PBEsol predicts that CdMg7S6Se2 (space group P3m1) has a bulk modulus of 56 GPa. PBEsol predicts that CrGa (space group Pm-3m) has a bulk modulus of 113 GPa. SevenNet-0 (machine-learned potential) gives ThNF (space group R-3m, no. 166) a bulk modulus of 112 GPa. SevenNet-0 (machine-learned potential) predicts that Zn4N (space group Pm-3m, no. 221) has a bulk modulus of 63 GPa. vdW-DF-C09 gives CaS2 (space group Pna2_1, no. 33) a bulk modulus of 54 GPa. SevenNet-0 (machine-learned potential) gives Y2Pt4ZnAl3 (space group P-4m2) a bulk modulus of 125 GPa. PET-OMat-S (machine-learned potential) gives Sc2MnS (space group Cmcm, no. 63) (remark: doubtful: it relaxed to a cell whose proportions differ from the given one's by over 8%) a bulk modulus of 88 GPa. r²SCAN predicts that Cu3Se2 (space group R32, no. 155) has a bulk modulus of 77 GPa. vdW-DF3-opt2 gives TlPb2F5 (space group I4/mmm, no. 139) a bulk modulus of 32 GPa. PBEsol gives Li7Al (space group P-1, no. 2) a bulk modulus of 20 GPa. PBEsol gives Sc2Rh4GaAl (space group P4/mmm) a bulk modulus of 183 GPa. LDA gives NpSi3 (space group P4/mmm, no. 123) a bulk modulus of 129 GPa.